Nb2CN in R-3m, (11-20) surface, 7.8 Å film / SevenNet-0 (machine-learned potential) / surface energy 1.99 J/m²
HfTi2C3 in #164, (10-10) slab, 10.9 Å thick layer / MACE-MPA-0 (machine-learned potential) / surface energy 3.69 J/m²